First-principles data

Ir substituting for Zr (Ir_Zr) in tetragonal ZrO₂ was studied in DD-RSH-CAM, where its distance from the Ir atom to its nearest neighbour, O (charge -3) equals 1.99 Å and its displacement of the Ir atom from the lattice site (charge -3) equals 1.26 Å.
Within DD-RSH-CAM, Ir substituting for Si (Ir_Si) in orthorhombic Si₂ON₂ (Cmc2₁) is found to have a distance from the Ir atom to its nearest neighbour, O (charge +2) of 1.78 Å, a displacement of the Ir atom from the lattice site (charge +2) of 0.16 Å, a distance from the Ir atom to its nearest neighbour, O (charge +1) of 1.78 Å, a displacement of the Ir atom from the lattice site (charge +1) of 0.22 Å, a distance from the Ir atom to its nearest neighbour, O (charge 0) of 1.87 Å and a displacement of the Ir atom from the lattice site (charge 0) of 0.28 Å.
Ir substituting for Y (Ir_Y) in cubic Y₂O₃ (Ia3̄) (on the 8a site with 6 O neighbours at a mean 2.28 Å) was studied in DD-RSH-CAM, where its distance from the Ir atom to its nearest neighbour, O (charge +3) equals 1.93 Å, its displacement of the Ir atom from the lattice site (charge +3) equals 0.00 Å, its distance from the Ir atom to its nearest neighbour, O (charge +2) equals 1.99 Å, its displacement of the Ir atom from the lattice site (charge +2) equals 0.00 Å, its distance from the Ir atom to its nearest neighbour, O (charge +1) equals 2.03 Å and its displacement of the Ir atom from the lattice site (charge +1) equals 0.00 Å.
Ir on Ga's site in ZnInGaO4 (R3m) was studied in DD-RSH-CAM, where its distance from the Ir atom to its nearest neighbour, O (charge +1) equals 1.91 Å, its displacement of the Ir atom from the lattice site (charge +1) equals 0.10 Å, its distance from the Ir atom to its nearest neighbour, O (charge 0) equals 2.00 Å, its displacement of the Ir atom from the lattice site (charge 0) equals 0.07 Å, its distance from the Ir atom to its nearest neighbour, O (charge -1) equals 1.98 Å and its displacement of the Ir atom from the lattice site (charge -1) equals 0.56 Å.
Within DD-RSH-CAM, Ir substituting for Ti (Ir_Ti) in anatase TiO₂ (I4₁/amd) (remark: this charge state isn't settled) is found to have a distance from the Ir atom to its nearest neighbour, O (charge +1) of 1.89 Å, a displacement of the Ir atom from the lattice site (charge +1) of 0.04 Å, a distance from the Ir atom to its nearest neighbour, O (charge 0) of 1.90 Å, a displacement of the Ir atom from the lattice site (charge 0) of 0.04 Å, a distance from the Ir atom to its nearest neighbour, O (charge -1) of 2.02 Å and a displacement of the Ir atom from the lattice site (charge -1) of 0.00 Å.
Within r²SCAN, Ir substituting for In (Ir_In) in cubic In₂O₃ (on the 8a site with 6 O neighbours at a mean 2.18 Å) is found to have a distance from the Ir atom to its nearest neighbour, O (charge 0) of 2.08 Å and a displacement of the Ir atom from the lattice site (charge 0) of 0.00 Å.